Computed values

Crystal, System, Functional, Remark, "Electronic adsorption energy ΔE_ads, exothermic negative [eV]"
"MoCl5/α-cristobalite SiO2(101), single-silanol density 4.9 nm⁻²", "molecular adsorption, coverage 0.61 nm⁻²", rev-vdW-DF2//r2SCAN+rVV10, the same calculation in r2SCAN+rVV10 missed its lab check, -0.79
BCl3 on a-HfO2 with 6.7 F per nm², "molecular adsorption, coverage 0.84 nm⁻²", ωB97M-V//r2SCAN+rVV10, "not checked against measurements; one small patch, and a learned potential made the glass; the surface is metastable, as it has a lower form", -1.62
HF on fluorinated rutile GeO2(110) (5.6 terminal F and 5.6 bridging F per nm²), "molecular adsorption, coverage 0.93 nm⁻²", RPBE-D3//r2SCAN+rVV10, not checked against measurements; depends on the slab's thickness, -0.22
SiH2(NMe2)2 adsorbed on bare Ru(0001), "molecular adsorption, coverage 0.99 nm⁻²", rev-vdW-DF2, "the same calculation in r2SCAN+rVV10 missed its lab check; at best metastable, as a reacted form is lower in r2SCAN+rVV10", -0.99